| Formula | Case | Method | Remark | ε(+5/+4) relative to the valence band maximum of bixbyite In2O3 [eV] |
|---|---|---|---|---|
| near-interface O vacancy with N incorporated in an amorphous Al2O3/bixbyite In2O3(001) stack | 2.4 Å into the bixbyite In2O3 from interface 1 | HISS | one site in one model; the passivant doesn't stay bonded at the defect; the defect moves or rebonds away from this site; includes a wider rearrangement of the stack; an unsure charge correction; the same calculation in HSE06 missed its lab check | 1.27 |